DFT results

r2SCAN predicts that GaSb (F-43m) with Se on 3.12% of the Sb sites (5.5×10²⁰ cm⁻³) (periodic array of neutral dopants, at the undoped r2SCAN+rVV10 lattice, no spin-orbit coupling) (remark: the same calculation in HSE06 missed its lab check) has a calculated ΔE_g (undoped host, same electron density, jellium background) of 0.000 eV.
HSE06 on r2SCAN geometries predicts that cubic BN (F-43m) with S on 1.56% of the N sites (1.3×10²¹ cm⁻³) (periodic array of neutral dopants, at the undoped r2SCAN lattice, no spin-orbit coupling) (remark: this method missed its lab check) has a calculated ΔE_g (undoped host, same electron density, jellium background) of -0.063 eV, a Drude effective mass of the pure host with as many conduction electrons on a homogeneous positive background of 0.400 mₑ and an unscreened plasma energy ħω_p of the undoped host at the same electron density in jellium of 2.14 eV.
r2SCAN gives InP (F-43m) with Ca replacing 3.12% of the In atoms (6.1×10²⁰ cm⁻³) (regular array of uncharged dopant atoms, r2SCAN+rVV10-optimized cell of the undoped host, spin-orbit effects omitted) (remark: the same calculation in HSE06 missed its lab check) a calculated hole-induced band gap change in the pristine host (jellium model, equal carrier density) of 0.012 eV, an absorption-edge blueshift for the pristine host with as many holes and a uniform compensating background of 0.336 eV, a hole optical effective mass (undoped host, same hole concentration, jellium background) of 0.515 mₑ and an unscreened plasma energy E_p of the host crystal with the same hole density compensated by jellium instead of dopant ions of 1.28 eV.
LAK on r2SCAN geometries gives crystalline ZnSe (F-43m) containing 6.25 As_Se impurities per hundred Se sites (1.4×10²¹ cm⁻³) (periodic charge-neutral doping, pristine r2SCAN lattice constants, SOC not included) (remark: the same calculation in HSE06 missed its lab check) a calculated hole-induced band gap change in the pristine host (jellium model, equal carrier density) of 0.025 eV, an absorption-edge blueshift for the pristine host with as many holes and a uniform compensating background of 0.437 eV, a hole optical effective mass (undoped host, same hole concentration, jellium background) of 0.747 mₑ and an unscreened plasma energy E_p of the host crystal with the same hole density compensated by jellium instead of dopant ions of 1.59 eV.
r2SCAN gives the Fd-3m silicon host with beryllium impurities at 3.12% occupancy of the Si site (1.5×10²¹ cm⁻³) (periodic charge-neutral doping, pristine r2SCAN lattice constants, SOC not included) (remark: the same calculation in HSE06 missed its lab check) a calculated hole-induced band gap change in the pristine host (jellium model, equal carrier density) of 0.063 eV, a hole optical effective mass (undoped host, same hole concentration, jellium background) of 0.438 mₑ and an unscreened plasma energy E_p of the host crystal with the same hole density compensated by jellium instead of dopant ions of 3.12 eV.
r2SCAN gives GaP (F-43m) with Zn replacing 3.12% of the Ga atoms (7.7×10²⁰ cm⁻³) (periodic charge-neutral doping, pristine r2SCAN lattice constants, SOC not included) (remark: the same calculation in HSE06 missed its lab check) a calculated hole-induced band gap change in the pristine host (jellium model, equal carrier density) of 0.024 eV, a hole optical effective mass (undoped host, same hole concentration, jellium background) of 0.458 mₑ and an unscreened plasma energy E_p of the host crystal with the same hole density compensated by jellium instead of dopant ions of 1.52 eV.
TASK on r2SCAN geometries predicts that SiGe (F-43m) with Zn replacing 1.56% of the Si atoms (3.7×10²⁰ cm⁻³) (chemically ordered alloy, periodic neutral impurities, r2SCAN lattice of the undoped host, spin-orbit coupling neglected) (remark: the same calculation in HSE06 missed its lab check) has a calculated hole-induced band gap change in the pristine host (jellium model, equal carrier density) of 0.018 eV, a hole optical effective mass (undoped host, same hole concentration, jellium background) of 0.294 mₑ and an unscreened plasma energy E_p of the host crystal with the same hole density compensated by jellium instead of dopant ions of 1.85 eV.
TASK on r2SCAN geometries gives zinc-doped GaAlAs₂ (P-4m2) containing 6.8×10²⁰ cm⁻³ of substitutional Zn_Al (6.25% of that sublattice) (chemically ordered alloy, periodic neutral impurities, r2SCAN lattice of the undoped host, spin-orbit coupling neglected) (remark: the same calculation in HSE06 missed its lab check) a calculated hole-induced band gap change in the pristine host (jellium model, equal carrier density) of 0.015 eV, a hole optical effective mass (undoped host, same hole concentration, jellium background) of 0.481 mₑ and an unscreened plasma energy E_p of the host crystal with the same hole density compensated by jellium instead of dopant ions of 1.40 eV.
LAK on r2SCAN geometries gives MgZnO2 (Pmc21) with W on 3.12% of the Mg sites (6.6×10²⁰ cm⁻³) (ordered alloy, periodic array of neutral dopants, at the undoped r2SCAN lattice, site symmetry m, no spin-orbit coupling) (remark: the same calculation in HSE06 missed its lab check; another form is close in energy, and other methods may prefer it) a calculated ΔE_g (undoped host, same electron density, jellium background) of -0.004 eV, an increase in the optical gap ΔE_g,opt (undoped host, equal electron density in jellium) of 0.742 eV, a Drude effective mass of the pure host with as many conduction electrons on a homogeneous positive background of 0.440 mₑ and an unscreened plasma energy ħω_p of the undoped host at the same electron density in jellium of 1.44 eV.
r2SCAN gives crystalline BP (F-43m) containing 3.12 Be_B impurities per hundred B sites (1.3×10²¹ cm⁻³) (periodic charge-neutral doping, pristine r2SCAN lattice constants, SOC not included) (remark: the same calculation in HSE06 missed its lab check) a calculated hole-induced band gap change in the pristine host (jellium model, equal carrier density) of 0.020 eV, a hole optical effective mass (undoped host, same hole concentration, jellium background) of 0.417 mₑ and an unscreened plasma energy E_p of the host crystal with the same hole density compensated by jellium instead of dopant ions of 2.11 eV.
r2SCAN gives ZnSe (F-43m) with N on 1.56% of the Se sites (3.4×10²⁰ cm⁻³) (periodic array of neutral dopants, at the undoped r2SCAN lattice, no spin-orbit coupling) (remark: the same calculation in HSE06 missed its lab check) a calculated hole-induced band gap change in the pristine host (jellium model, equal carrier density) of 0.009 eV, an absorption-edge blueshift for the pristine host with as many holes and a uniform compensating background of 0.195 eV, a hole optical effective mass (undoped host, same hole concentration, jellium background) of 0.682 mₑ and an unscreened plasma energy E_p of the host crystal with the same hole density compensated by jellium instead of dopant ions of 0.833 eV.
TASK on r2SCAN geometries predicts that GaAlAs2 (P-4m2) with Zn on 6.25% of the Ga sites (6.8×10²⁰ cm⁻³) (ordered alloy, periodic array of neutral dopants, at the undoped r2SCAN lattice, no spin-orbit coupling) (remark: the same calculation in HSE06 missed its lab check) has a calculated hole-induced band gap change in the pristine host (jellium model, equal carrier density) of 0.015 eV, a hole optical effective mass (undoped host, same hole concentration, jellium background) of 0.481 mₑ and an unscreened plasma energy E_p of the host crystal with the same hole density compensated by jellium instead of dopant ions of 1.40 eV.
HSE06 on r2SCAN geometries gives Pmc21 MgZnO₂ doped with 1.3×10^21 cm^-3 In on Zn sites (6.25% substitution) (chemically ordered alloy, periodic neutral impurities, r2SCAN lattice of the undoped host, spin-orbit coupling neglected) (remark: this method missed its lab check) a calculated ΔE_g (undoped host, same electron density, jellium background) of -0.164 eV, an increase in the optical gap ΔE_g,opt (undoped host, equal electron density in jellium) of 0.994 eV, a Drude effective mass of the pure host with as many conduction electrons on a homogeneous positive background of 0.473 mₑ and an unscreened plasma energy ħω_p of the undoped host at the same electron density in jellium of 1.96 eV.
r2SCAN predicts that InAlP2 (P-4m2) with Cd on 12.5% of the Al sites (1.4×10²¹ cm⁻³) (ordered alloy, periodic array of neutral dopants, at the undoped r2SCAN lattice, no spin-orbit coupling) (remark: the same calculation in HSE06 missed its lab check) has a calculated hole-induced band gap change in the pristine host (jellium model, equal carrier density) of 0.054 eV, a hole optical effective mass (undoped host, same hole concentration, jellium background) of 0.702 mₑ and an unscreened plasma energy E_p of the host crystal with the same hole density compensated by jellium instead of dopant ions of 1.63 eV.
r2SCAN predicts that AlP (F-43m) with Be on 1.56% of the Al sites (3.8×10²⁰ cm⁻³) (periodic array of neutral dopants, at the undoped r2SCAN lattice, no spin-orbit coupling) (remark: the same calculation in HSE06 missed its lab check) has a calculated hole-induced band gap change in the pristine host (jellium model, equal carrier density) of 0.013 eV, a hole optical effective mass (undoped host, same hole concentration, jellium background) of 0.628 mₑ and an unscreened plasma energy E_p of the host crystal with the same hole density compensated by jellium instead of dopant ions of 0.913 eV.
HSE06 on r2SCAN geometries predicts that antimony-doped Si₃Ge (P-4m2) containing 3.8×10²⁰ cm⁻³ of substitutional Sb_Si (1.04% of that sublattice) (ordered alloy, periodic neutral dopants, site beside 2 Si and 2 Ge, undoped r2SCAN lattice, site symmetry mm2, no SOC) (remark: this method missed its lab check; another form is close in energy, and other methods may prefer it) has a calculated ΔE_g (undoped host, same electron density, jellium background) of -0.017 eV.
r2SCAN gives ZnO (space group P63mc) doped with 1.2×10²¹ cm⁻³ Ce (2.78% of the Zn sublattice) (neutral dopants in periodic images, cell of undoped host at r2SCAN, C_s, no SOC) (remark: the same calculation in HSE06 missed its lab check; another form is close in energy, and other methods may prefer it) a calculated ΔE_g (undoped host, same electron density, jellium background) of -0.025 eV, an increase in the optical gap ΔE_g,opt (undoped host, equal electron density in jellium) of 1.335 eV, a Drude effective mass of the pure host with as many conduction electrons on a homogeneous positive background of 0.469 mₑ and an unscreened plasma energy ħω_p of the undoped host at the same electron density in jellium of 1.86 eV.
LAK on r2SCAN geometries predicts that InN in the P63mc structure containing 4.5×10²⁰ sulfur impurities per cubic centimeter on 1.39% of the nitrogen lattice positions (periodic charge-neutral doping, pristine r2SCAN lattice constants, SOC not included) (remark: the same calculation in HSE06 missed its lab check) has a calculated ΔE_g (undoped host, same electron density, jellium background) of -0.009 eV, an increase in the optical gap ΔE_g,opt (undoped host, equal electron density in jellium) of 1.274 eV, a Drude effective mass of the pure host with as many conduction electrons on a homogeneous positive background of 0.325 mₑ and an unscreened plasma energy ħω_p of the undoped host at the same electron density in jellium of 1.37 eV.
TASK on r2SCAN geometries predicts that AlAs (F-43m) with Zn replacing 3.12% of the Al atoms (6.8×10²⁰ cm⁻³) (periodic charge-neutral doping, pristine r2SCAN lattice constants, SOC not included) (remark: the same calculation in HSE06 missed its lab check) has a calculated hole-induced band gap change in the pristine host (jellium model, equal carrier density) of 0.028 eV, a hole optical effective mass (undoped host, same hole concentration, jellium background) of 0.557 mₑ and an unscreened plasma energy E_p of the host crystal with the same hole density compensated by jellium instead of dopant ions of 1.30 eV.
HSE06 on r2SCAN geometries predicts that MgZnO2 (Pmc21) with Ta on 6.25% of the Mg sites (1.3×10²¹ cm⁻³) (ordered alloy, periodic array of neutral dopants, at the undoped r2SCAN lattice, site symmetry 1, no spin-orbit coupling) (remark: this method missed its lab check; another form is close in energy, and other methods may prefer it) has a calculated ΔE_g (undoped host, same electron density, jellium background) of -0.164 eV, an increase in the optical gap ΔE_g,opt (undoped host, equal electron density in jellium) of 0.994 eV, a Drude effective mass of the pure host with as many conduction electrons on a homogeneous positive background of 0.473 mₑ and an unscreened plasma energy ħω_p of the undoped host at the same electron density in jellium of 1.96 eV.
LAK on r2SCAN geometries gives ZnSe (F-43m) with Cl replacing 1.56% of the Se atoms (3.4×10²⁰ cm⁻³) (periodic charge-neutral doping, pristine r2SCAN lattice constants, SOC not included) (remark: the same calculation in HSE06 missed its lab check) a calculated ΔE_g (undoped host, same electron density, jellium background) of -0.003 eV, an increase in the optical gap ΔE_g,opt (undoped host, equal electron density in jellium) of 0.874 eV, a Drude effective mass of the pure host with as many conduction electrons on a homogeneous positive background of 0.312 mₑ and an unscreened plasma energy ħω_p of the undoped host at the same electron density in jellium of 1.23 eV.
r2SCAN on r2SCAN+rVV10 geometries predicts that γ-polytype InSe (R3m) where Si occupies 2% of the In sites, dopant density 3.4 × 10²⁰ cm⁻³ (bulk layered, fixed cell of the undoped crystal (r2SCAN+rVV10), periodic neutral dopants, lower-half site (along z) with 3 Se and 1 In nearest neighbors, 3m site, SOC excluded) (remark: the same calculation in HSE06 missed its lab check; another form is close in energy, and other methods may prefer it) has a calculated ΔE_g (undoped host, same electron density, jellium background) of -0.003 eV.
r2SCAN predicts that AlN in the P63mc structure containing 6.7×10²⁰ oxygen impurities per cubic centimeter on 1.39% of the nitrogen lattice positions (periodic charge-neutral doping, pristine r2SCAN lattice constants, SOC not included) (remark: the same calculation in HSE06 missed its lab check) has a calculated ΔE_g (undoped host, same electron density, jellium background) of -0.011 eV.
LAK on r2SCAN geometries gives BP (F-43m) with Sn replacing 1.56% of the B atoms (6.7×10²⁰ cm⁻³) (periodic charge-neutral doping, pristine r2SCAN lattice constants, SOC not included) (remark: the same calculation in HSE06 missed its lab check) a calculated ΔE_g (undoped host, same electron density, jellium background) of -0.005 eV, a Drude effective mass of the pure host with as many conduction electrons on a homogeneous positive background of 0.378 mₑ and an unscreened plasma energy ħω_p of the undoped host at the same electron density in jellium of 1.56 eV.